At the r2SCAN+rVV10 level, orthorhombic potassium europium indium selenide (KEu2InSe4) (space group Cmmm) shows a volume per atom of 28.0 Å3/atom.
At the r2SCAN level, ScPd4AuGe (space group P4/mmm) shows a modulus of rigidity of 57.9 GPa and a modulus of elasticity of 155 GPa.
At the r2SCAN level, monoclinic Cd2(CN2)F2 (space group P2/m) shows a mass per unit volume of 4.86 g/cm³ and a cohesive energy of 4.05 eV per atom.
At the r2SCAN level, orthorhombic tantalum vanadium carbide (TaV2C2) (space group Cmcm) shows a mass per unit volume of 9.42 g/cm³, a decomposition energy (negative if stable) of 169 meV atom⁻¹, a cohesive energy of 7.00 eV per atom and a DOS(EF) of 0.52 per eV per atom.
According to r2SCAN, double perovskite Cs2KAgF6 has a magnetic moment per atom of 0.00 μ_B/atom.
At the r2SCAN level, U3Ir2Si4 (space group C2/m) shows a mass per unit volume of 11.80 g/cm³, a decomposition energy (negative if stable) of 35 meV atom⁻¹, a cohesive energy of 6.18 eV per atom and a DOS(EF) of 0.55 per eV per atom.
According to r2SCAN+rVV10, Na2CrN2 (space group I212121) has a mass per unit volume of 3.31 g/cm³, a decomposition energy (negative if stable) of 142 meV atom⁻¹, a cohesive energy of 3.51 eV per atom and a DOS(EF) of 0.20 per eV per atom.
In experiments on ScVO4 (I41/amd), the density is 3600 kg/m³. At the r2SCAN level, trigonal scandium vanadate (space group P3_112) shows a mass per unit volume of 3.04 g/cm³ and a cohesive energy of 6.36 eV per atom.
At the r2SCAN+rVV10 level, monoclinic GdSb2O4Br (space group P2_1/c) shows a volume per atom of 17.4 Å3/atom.
According to PBEsol, rhombohedral tungsten molybdenum nitride (W2Mo2N3) (space group R3m) has a volume per atom of 10.8 Å3/atom.
According to r2SCAN+rVV10, KNi2AlO6 (space group P-31m) has a modulus of rigidity of 38 GPa and a modulus of elasticity of 97 GPa.
At the r2SCAN level, tetragonal Ti-Pd-Sn compound Ti2Pd2Sn (space group P4/mbm) shows a ΔEf of -0.53 eV per atom.